DFT results

Task: estimate the r2SCAN+rVV10 result for Hf3BeSi2Te in No. 63.
Answer: volume per atom 18.2 A^3/atom

Q: What does r2SCAN meta-GGA give for a Ba4HfO6(12-32) slab in No. 167?
A: The surface energy γ is 0.76 J m⁻².

Q: What does r2SCAN meta-GGA give for Na8GaAl4HSi6BO26F in No. 1?
A: The decomposition energy ΔEd (compound minus competing phases) is 24 meV per atom.

Q: What does r2SCAN+rVV10 give for wurtzite-derived cadmium germanium nitride?
A: The net magnetic moment μ is 0.00 μB per atom.